Computed values

r²SCAN gives a Ba atom occupying a Hf lattice site adjacent to a Sn atom occupying a Hf lattice site (BaHf–SnHf) in monoclinic HfO2 (space group P21/c, no. 14) (charge state -2) a QTAIM charge of a single O atom 3.3 Å away from the defect centre of -1.33 e, an avg. Bader charge (3 O sites, 3.4 Å from defect center) of -1.29 e, a QTAIM charge of a single O atom 3.5 Å away from the defect centre of -1.35 e, a QTAIM charge of a single O atom 3.9 Å away from the defect centre of -1.34 e, a QTAIM charge of a single O atom 4.1 Å away from the defect centre of -1.35 e and a QTAIM charge of a single O atom 4.5 Å away from the defect centre of -1.35 e.
LAK on r2SCAN geometries gives an O atom (bonded to 3 Ga; 3.38 Å from the defect) at an O vacancy with two H 3.4 and 5.8 Å away (charge +2; as one H on metal and a hydroxyl; the missing O was bonded to 2 Ga and 1 Zn; the metals nearest to the vacant site are Ga at 1.7 Å, Ga at 2.0 Å, Zn at 2.2 Å, Ga at 3.3 Å and Zn at 3.4 Å) in a-Ga-Zn-O (cation ratio Ga:Zn = 2:1) (remark: such values missed their lab check; a learned potential made the glass; includes a lasting rearrangement of the glass) a C_Q(¹⁷O) of 5.38 MHz.
HISS predicts that a Ge vacancy near the interface of pseudomorphic Si on Si0.75Ge0.25(001) (Si0.75Ge0.25 side of interface 1, d = 7.5 Å, NN = 2 Ge + 2 Si) (remark: one site in one model; a nearby site is lower; a lower state of another sort isn't counted; includes a wider rearrangement of the stack; the same calculation in HSE06 missed its lab check) has an Et − Ev (-1/-2), Si0.75Ge0.25 of 1.05 eV.
r2SCAN+rVV10 predicts that initially bare GaN(10-10), after replacing 3.0 N per nm² by 3 F each (0.99 nm^2 surface supercell) has an Ev of the slab's upper half relative to E_vac of -9.04 eV and a LUMO level of the upper half of the slab relative to vacuum of -6.06 eV.
r²SCAN predicts that a Rh atom occupying a Ga lattice site (RhGa) in cubic GaAs (lowest-energy configuration for each charge state) has a defect relaxation volume in charge state -1 at EF = E_VBM of -0.7 Å^3, a relaxation volume of the defect with charge -1, electron chemical potential at the CBM of -18.4 Å^3, a strain derivative of the defect formation energy, dE_f/dε, for biaxial tension in the (001) plane, q = -1, EF at the VBM of 3 meV/% and a strain derivative of the defect formation energy under uniaxial tension along [110], charge state -1, Fermi level at the VBM of 2 meV/%.
PBEsol on r2SCAN geometries predicts that dissolved In in WC (space group P-6m2) (rich limits set by the pure elements or spontaneous vacancies, ignoring other compounds) (remark: the same calculation in r2SCAN missed its lab check; this route is in doubt) has an equilibrium Ea for C-vacancy-assisted diffusion from the ground-state site, W-rich of 9.13 eV and an equilibrium activation energy for diffusion by the C vacancy mechanism, relative to its most stable site (C-rich limit) of 10.60 eV.
HSE06 predicts that interstitial H in alpha-quartz GeO2 (space group P3121) (net spin 0 μB at charge +1 and 1 μB at charge 0) (remark: one charge is never the lowest (negative U)) has a mass-weighted displacement ΔQ between charge states +1 and 0 of 6.11 amu^½ Å and a max. atomic displacement, +1/0 of 0.47 angstrom.
HSE06 on r2SCAN geometries gives a Ga atom (neighbours O at 1.83, 1.84, 1.84 and 1.92 Å; nearest metal Ga at 2.81 Å; 3.63 Å from the defect) at interstitial H (charge +1; as a hydroxyl; nearest metals Ga at 2.3 Å, Ga at 2.4 Å, Ga at 2.7 Å, Ga at 2.9 Å and Ga at 3.0 Å) in a-Ga-Zn-O (cation ratio Ga:Zn = 5:1) (remark: such values missed their lab check; a learned potential made the glass) a ⁷¹Ga quadrupolar coupling constant C_Q of 21.9 MHz and an EFG asymmetry parameter η of 0.11.
r²SCAN gives N on O's site in hexagonal La2O3 (space group P-3m1) (net spin 0 μB at charge +1 and 1 μB at charge 0, in a metastable form at charge 0) (remark: one charge is never the lowest (negative U); from an extrapolated curve; such barriers missed their lab check, and real ones can be far lower) an Eb,n (classical, CC diagram, q = +1 before capture) of 0.02 eV and a Marcus barrier for electron capture in charge state +1 of 0.03 eV.
DD-PBE0 on HSE06 geometries gives a Li atom occupying a Ga lattice site adjacent to a H interstitial (Li_Ga–H_i) in monoclinic Ga2O3 (charge 0, spin 1/2, on the Ga site with 4 O at a mean 1.84 Å, about C1 symmetry, nucleus: Ga with 4 O at 1.82 to 1.89 Å, 1.89 Å from the atom with the most spin) (remark: the sign means little, as η is near 1) an e²qQ/h for ⁶⁹Ga of -23.3 MHz.
RPBE on r2SCAN geometries predicts that dissolved Al in Ag (space group Fm-3m) (remark: the same calculation in r2SCAN missed its lab check on differences between solutes) has an equilibrium activation energy for diffusion by the vacancy mechanism, relative to its most stable site of 1.04 eV.
LDA gives a bilayer of GaSe-type Ga2SeTe (Se-Ga-Ga-Te from the bottom) on SnSe2 sliding from AbC AccA to AbC BaaB stacking (stacking listed bottom to top, anions in uppercase, layers strained to a common in-plane lattice constant) (remark: not checked against measurements) a lattice constant of 3.819 angstrom.
r2SCAN+rVV10 gives tetragonal (P42/nmc) ZrO2 with Mg on 6.25% of the cation sites and Nb on 12.5% of the cation sites (stress-free, one quasi-random Zr26Nb4Mg2O64 cell) an average Bader charge per Nb atom of 2.87 e, an average Bader charge per Zr atom of 2.69 e, an average Bader charge per Mg atom of 1.77 e and an average Bader charge per O atom of -1.33 e.
HSE06 predicts that interstitial Co in α-Al2O3 (space group R-3c) (charge +2, spin 3/2, about Ci symmetry, nucleus: O with 4 Al at 1.90 to 2.09 Å and 1 Co at 1.98 Å, 1.98 Å from the atom with the most spin, mean of 2 alike) has a net p-electron spin within the atom's projector augmented-wave sphere of 0.052 electrons.
BEEF-vdW on rescaled rev-vdW-DF2 geometries predicts that Ta-for-Ti substitution at one site 2.2 Å below the TiN(100) surface (remark: the same calculation in rev-vdW-DF2 missed its lab check on pure metals; reference state: run without spin, though it may be magnetic) has a segregation energy relative to the equivalent site 4.2 Å below the surface (negative if this site is favored) of 0.09 eV.
r2SCAN with half a core hole predicts that an O atom (neighbours Ga at 1.90 Å (which has 6 O), Ga at 2.00 Å (6 O), In at 2.14 Å (5 O)) in a-InGaZnO (In:Ga:Zn = 1:4:1) (melt-quench model no. 2, without defects, 1 eV smearing, energy calibration from the experimental ZnO peak position) (remark: not checked against measurements; a learned potential made the glass) has an O K-edge XAS peak cross-section (1st of 3 peaks) of 0.98 Mb, an absolute height of the 2nd of 3 peaks in the oxygen K-edge absorption spectrum of 1.22 Mb and an oxygen K-edge X-ray absorption cross section at peak 3 of 3 of 0.52 Mb.